compound & symmetry & system & theory & remark & result \\
\hline
reaction 2 Zn(C2H5)2(g) + WO2Cl2(g) → W(s) + 2 Zn(C2H5)Cl(g) + C2H4(g) + 2 CO(g) + 3 H2(g) & - & - & rev-vdW-DF2 & this method missed its lab check, putting depositions too far uphill & reaction energy without zero-point or thermal corrections 3.66 eV; Gibbs free energy of reaction at 200 °C and 1 bar partial pressure of each gas -0.18 eV; Gibbs free energy of reaction at 300 °C and 1 bar partial pressure of each gas -0.84 eV; Gibbs free energy of reaction at 400 °C and 1 bar partial pressure of each gas -1.50 eV \\
substrate-free ultrathin film of anatase-type TiO$_{2}$ (parent space group I41/amd, (101) orientation, 6 cation layers) & - & 2×1 in-plane supercell, bare slab, 1 Ba replacing Ti plus 1 O vacancy in a 39 Å² cell, dopants in the topmost cation layer & r²SCAN+rVV10 & not checked against measurements & solution energy (taking up rock-salt BaO and giving off rutile TiO2) -0.804 eV per Ba; E$_{vac}$ offset change vs. undoped film (dopant-side face − far face) -2.50 eV \\
In-Ga-Zn oxide (amorphous, 1:3:6 metal atomic ratio) & - & Ga atom (bonded to 4 O; 2.89 Å from the defect) at interstitial H (charge -1; as H on metal; nearest metals Zn at 1.6 Å, Zn at 1.9 Å, Zn at 2.7 Å, Ga at 2.9 Å and Zn at 3.3 Å) & HSE06 on r²SCAN geometries & such values missed their lab check; a learned potential made the glass; usually not the lowest form at this charge; includes a lasting rearrangement of the glass & ⁷¹Ga C_Q 17.3 MHz \\
zirconium boride & P6/mmm, no. 191 & cleavage along the (11$\bar{2}$0) plane, structure type AlB$_{2}$, stepped cleavage surfaces, lateral cell size 5.49 × 7.10 Å & RPBE on rescaled r²SCAN geometries & not checked against measurements & relaxed W$_{sep}$ (two-surface total, lowest-energy r2SCAN geometry found) 6.01 J/m2 \\